When a surface Hf atom (bonded to 6 O, and to N of the adsorbate; 1.4 Å below the adsorbate-free surface's top heavy atom; one of 2 alike) beside reacted W(NtBu)2(NMe2)2 (turned into C12H31N4OW (with OH from the slab, on Hf and O)) on hydroxylated m-HfO$_2$(-111) slab with 2.3 singly coordinated and 2.3 bridge-bonded OH groups per nm² of surface (adsorption density 0.57 nm⁻²) is calculated with HSE06 ΔSCF on r2SCAN+rVV10 geometries (remark: its lab check passed, but had no case like this; its calibration, in a metal, may not carry over; other products may be lower; less sure for a transition metal in a compound), the Hf 4f7/2 core-level binding energy (CLBE, from the surface's pre-adsorption vacuum level, aligned to one measured peak) is 21.38 eV.